{"formula": "FeWN2", "sg": "P6_3mc, No. 186", "xc": "DFT (r2SCAN)", "largest atomic moment [μB]": 3.14, "magnetisation [T]": 0.00, "size of the spin polarisation at Fermi level [%]": 0.00, "lead of parallel spins over the best other order [meV per magnetic atom]": -15.8}
{"formula": "Co2Ir3 (0001)", "sg": "P6_3/mmc, No. 194", "case": "slab: large", "xc": "DFT (r2SCAN)", "adsorption energy of F by r2SCAN [eV]": 0.54}